Computed values

formula; space group; theory; result
Ca5SnSe6; #12; r2SCAN+rVV10; "band gap pressure coefficient -77.1 meV/GPa; calculated hydrostatic deformation potential of the gap (dE_g/dlnV) 4.16 eV; calculated a_V (lowest direct gap) 3.92 eV; K 54.0 GPa"
Ca2HfMoO6; #14; r2SCAN+U; "band gap pressure coefficient 0.1 meV/GPa; calculated hydrostatic deformation potential of the gap (dE_g/dlnV) -0.01 eV; calculated a_V (lowest direct gap) -0.05 eV; logarithmic derivative of the magnetic moment with respect to volume 0.19; K 174 GPa"
cesium tetraiodomercurate; #11; r2SCAN+rVV10; "band gap pressure coefficient -198 meV/GPa; calculated hydrostatic deformation potential of the gap (dE_g/dlnV) 2.08 eV; calculated a_V (lowest direct gap) 2.08 eV; K 10.5 GPa"
Ca2AsI; #166; r2SCAN+rVV10; "band gap pressure coefficient -84.3 meV/GPa; calculated hydrostatic deformation potential of the gap (dE_g/dlnV) 2.97 eV; calculated a_V (lowest direct gap) 2.54 eV; K 35.2 GPa"